Compound	Symmetry	Method	Result
MgMn$_{4}$S$_{8}$	#216	r2SCAN	calculated band gap 0.00 eV
K$_{3}$SnTe$_{3}$	#14	r2SCAN+rVV10	elastic constant (C46) 1.3 GPa